Computed values

r²SCAN+rVV10 gives KBa2GdSe4 (space group I4/mmm) a maximum local magnetic moment of 6.99 Bohr magnetons, a saturation magnetic polarisation J_s of 0.00 T and a ferromagnetic stabilization energy relative to the lowest competing magnetic order of -4 meV per magnetic atom.
DFT-r2SCAN predicts that TlV2O5 (space group Pmmn) has an atomic volume of 15.2 Å³/atom.
DFT-r2SCAN gives AgO2 (space group R-3m) an enthalpy of formation of 0.04 eV per atom.
DFT-r2SCAN gives CaIrAl4Si2 (space group P4/mmm) a magnetic moment per atom of 0.00 μB per atom.
DFT-r2SCAN predicts that iron phosphate (space group P2) has a magnetic moment per atom of 0.00 μB per atom.
DFT-r2SCAN gives Al(HF2)F2 (space group R3) a magnetic moment per atom of 0.00 μB per atom.
r²SCAN+U predicts that Ga2Cr3O8 (space group P-1) (remark: the magnetic order is undecided) has a magnetic moment per atom of 0.00 μB per atom.
DFT-r2SCAN gives alpha-C2SH (Ca2SiO3(OH)2) a shear elastic modulus of 39 GPa and an E-modulus of 100 GPa.
r²SCAN+D4 predicts that PNH3Cl3 (space group P-1) (spin-paired calculation) has an atomic volume of 18.0 Å³/atom.
DFT-PBE predicts that ScHf2 (space group Fd-3m) has an atomic volume of 24.3 Å³/atom.
DFT-r2SCAN gives monoclinic double perovskite Sr2CoIrO6 (space group C2/m) a ρ of 7.20 g cm⁻³, a signed distance to the hull of all other phases (positive above) of 4 meV atom⁻¹, a cohesive energy per atom of 5.21 eV per atom and a total DOS at the Fermi energy of 0.15 per eV per atom.
r²SCAN+U+rVV10 predicts that tungsten trifluoride (space group Fd-3m) has a calculated band gap of 3.54 eV.